crystal; space group; case; method; result
Ti10Ge3Si3; #38; Ga_Si center (site 2 of 2), 1/6 substitution; DFT-r2SCAN; density of states within about 0.4 eV of the Fermi level 0.647 states/eV per atom
cubic Laves phase NbCo2; -; Ru_Co center, 1/16 substitution; r2SCAN+rVV10; substitution energy -0.06 eV